Computed values

| compound | space group | system | method | remark | result |
|---|---|---|---|---|---|
| Mg2SnSiN4 | I-4 | -3% biaxial strain in the (001) plane, other dimensions held | SevenNet-l3i5 (machine-learned potential) | - | energy relative to the unstrained structure 23.40 meV/atom; avg. in-plane stress (+ = tension) -10.66 GPa |
| PbInPt | Imma | - | SCAN | - | calculated energy band gap 0.00 eV |
| B2 MnNi | Pm-3m | shear strain of +1.5% between the [001] and [110] directions | PET-OMat-S (machine-learned potential) | - | energy relative to the unstrained structure 0.842 meV/atom; τ 1.466 GPa |
| ordered Hf0.5Zr0.5Se2 | P-4m2 | - | PBE0 | - | calculated energy band gap 1.71 eV |
| Mg2TiGeO6 | R3 | -1% biaxial strain in the (0001) plane | PET-OMAD-S (machine-learned potential) | - | energy relative to the unstrained structure 2.460 meV/atom; avg. in-plane stress (+ = tension) -3.995 GPa |
| Ta3Zr2C5 | C2/m | +1.5% (001) biaxial strain | MACE-MPA-0 (machine-learned potential) | - | average volume per atom 12.1 Å³ per atom |
| Al2Ga3InN6 | P3m1 | under biaxial strain of +2.25% in the (0001) plane, other dimensions fixed | GGA-PBE | - | average electron effective mass 0.16 mₑ |
| ordered Mg0.5Zn0.5O | Pmc21 | +2% strain applied along the [100] axis | r2SCAN+D3(BJ) | - | energy relative to the unstrained structure 1.801 meV/atom; uniaxial stress σ (positive in tension) 2.422 GPa |
| RhLaGe3 | I4mm | under biaxial strain of +2.4% in the (110) plane, other dimensions fixed | MACE-MPA-0 (machine-learned potential) | - | energy relative to the unstrained structure 15.88 meV/atom; avg. in-plane stress (+ = tension) 4.931 GPa |
| ScBiAu2O4 | P-3m1 | - | GGA-PBEsol | - | average volume per atom 15.6 Å³ per atom |
| ordered Sn0.2Si0.8C | P3m1 | +3% strain applied along the [11-20] axis | GGA-PBEsol | - | average volume per atom 11.6 Å³ per atom |
| PbHgTe2 | R-3m | - | optB88-vdW | - | ΔHf -0.27 eV atom⁻¹ |
| RbYMo2O6 | P4/mmm | on the lattice of RbYV2O6 | r²SCAN | - | electronic DOS g(EF) 0.315 states/eV per atom |
| WP | P63mc | - | SCAN | doubtful: it includes the strain energy of another functional's geometry | ΔHf 0.22 eV atom⁻¹ |
| Cr2Ta3HfC6 | C2 | antiferromagnetic order between adjacent (001) planes | r²SCAN | - | net spin moment 0.00 μB per atom |
| Ga2NP | R3m | -2.4% uniaxial strain along [0001], other dimensions held | MACE-MPA-0 (machine-learned potential) | - | energy relative to the unstrained structure 4.174 meV/atom; uniaxial stress σ (positive in tension) -3.497 GPa |